Computed values

formula & space group & case & method & remark & highest spin moment of any atom [μB] \\
\hline
CoIn2 & I4/mcm & (101)-oriented surface, film 6.3 angstroms in thickness & GGA-PBEsol & doubtful: the cells may differ in a second way, such as a distortion that only some of them made, so their differences needn't come from the stated change & 0.860 \\
Tl2MnSiSe4 & I-42m & (100)-oriented surface, film 4.0 angstroms in thickness & r²SCAN & not the ground state & 4.454 \\
orthorhombic perovskite NaCoF3 & - & (100)-oriented surface, film 11.2 angstroms in thickness & r²SCAN & not the ground state & 2.696 \\
ZrFe12 & Immm & - & HISS & - & 3.156 \\
BaVS3 & - & (110)-oriented slab, ca. 11 Å thick, outermost sulfur exchanged for tellurium & HSE & - & 1.333 \\
In6P4AsSb & P3m1 & neutral Sb-on-In antisite (site 5 of 6), 36-atom cell & rSCAN & - & 0.000 \\
Nb4SnSe8 & F-43m & substitutional As on the Sn site, 1 in every 4 substituted & PBE0 & - & 0.179 \\
Nb4CrN5 & I4/m & (100) surface, 6.9 Å film & HSE & doubtful: the result may have an error that comes from the set-up or the analysis & 2.982 \\
zinc-blende SiGe & - & substitutional Na on the Si site, 1 in every 27 substituted & r²SCAN & - & 0.154 \\
D019 Co3Pt & P63/mmc & (0001)-oriented surface, film 6.1 angstroms in thickness & HSEsol & - & 2.237 \\
La2CoNiO6 & R-3 & - & r2SCAN+rVV10 & - & 1.462 \\
Cs2MoOBr5 & I4mm & (100)-oriented surface, film 7.5 angstroms in thickness & HISS & - & 0.505 \\
PuI3 & Cmcm & 2D form, 2-layer slab & rVV10 & - & 4.974 \\
Li3CeBi2 & P-3m1 & - & PBEsol+D3(BJ) & - & 0.828 \\
VPtSe3Te & Pm & sheet, 2 layers & HSE03 & - & 1.420 \\
CsNiBr3 & P63/mmc & - & HSE & - & 1.646 \\